DFT results

a mean-field microkinetic model on optB88-vdW//rev-vdW-DF2 (worse than guessing on published processes) predicts that Ru growth on Ru(10-15) by thermal ALD, half-cycle A: RuO4, half-cycle B: HCOOH (doses: 10 Pa for 2 s then 100 Pa for 10 s, with 5 s purges) (remark: this model missed its lab check; every site acts as a step edge in the model; no growth of Ru; that may be false, as this functional puts deposition too far uphill) has a net Ru deposition per ALD cycle at 100 °C of 0.00 atoms/nm².